First-principles data

individual Mo adatom on monolayer graphene by r2SCAN+rVV10 (remark: functionals disagree on its spin) → distance to the nearest C atom (at its lowest site) 2.53 Å, height above the clean surface's outermost atom (at its lowest site) 2.59 Å, Bader charge (at its lowest site) 0.24 e, magnitude of its Hirshfeld spin moment (at its lowest site) 5.38 μB